- γ-MoC [P$\bar{6}$m2], Pt substituting for Mo (Pt$_{Mo}$), on 1 of 18 sublattice sites: DFT (LDA) density of states within about 0.4 eV of the Fermi level 0.276 states/eV per atom
- Ti2V3Fe [R-3m], neutral Ti-on-V antisite, 24-atom cell: optB88-vdW density of states within about 0.4 eV of the Fermi level 1.150 states/eV per atom
- Ti6VMoC4 [R3m], neutral C vacancy (next to 6 Ti), 24-atom cell: r2SCAN+SOC density of states within about 0.4 eV of the Fermi level 0.809 states/eV per atom
- Nb3CN2 [P-6m2], neutral Nb vacancy (site 3 of 3), 48-atom cell: DFT-HSE06 density of states within about 0.4 eV of the Fermi level 0.268 states/eV per atom